Crystal & Space group & Theory & Result \\
\hline
In3Ga7Sn2 & P2/m & r2SCAN & electrons per atom (filled shells, In 5s) 1.2; band centre from the Fermi level (filled shells, In 5s) -4.72 eV; electrons per atom (filled shells, In 5p) 1.6; band centre from the Fermi level (filled shells, In 5p) -3.88 eV; electrons per atom (filled shells, Ga 4s) 1.2; band centre from the Fermi level (filled shells, Ga 4s) -5.70 eV \\
Sr$_{2}$BiScO$_{6}$ & Fm$\bar{3}$m & r2SCAN & electrons per atom (filled shells, O 2p) 5.1; band centre from the valence band top (filled shells, O 2p) -1.78 eV \\
La$_{2}$Pd$_{2}$Cu & Immm & r2SCAN & electrons per atom (filled shells, La 5d) 2.2; band centre from the Fermi level (filled shells, La 5d) -2.22 eV; electrons per atom (filled shells, La 4f) 0.2; band centre from the Fermi level (filled shells, La 4f) -2.29 eV; electrons per atom (filled shells, Pd 4d) 9.2; band centre from the Fermi level (filled shells, Pd 4d) -3.42 eV \\
Ba2CuGa7 & P4mm & r2SCAN & electrons per atom (filled shells, Ga 4p) 2.3; band centre from the Fermi level (filled shells, Ga 4p) -2.96 eV \\